Calculated properties

matlockite-type BaFI (P4/nmm) was studied in HSEsol, where its computed E_g equals 4.79 eV.